r²SCAN run on oxygen vacancy with 2 incorporated hydrogen atoms near the interface of amorphous Al2O3 on amorphous InGaZnO4, 1.2 Å into the amorphous Al2O3 from interface 1 (remark: one site in one model; a metastable level in HSE06; the passivant doesn't stay bonded at the defect; includes a wider rearrangement of the stack; its depth differs with its charge; the same calculation in HSE06 missed its lab check) finished: (+3/+2) charge transition level above the VBM of amorphous InGaZnO4 = 1.03 eV
HISS run on substitutional Al on the Ga site plus added F near the a-SiO2/a-InGaZnO4 heterointerface (interface model 2), 6.4 Å into the amorphous InGaZnO4 from interface 1 (remark: one site in one model; a metastable level in HSE06; the passivant doesn't stay bonded at the defect; the same calculation in HSE06 missed its lab check) finished: (0/-1) charge transition level above the VBM of amorphous InGaZnO4 = 1.27 eV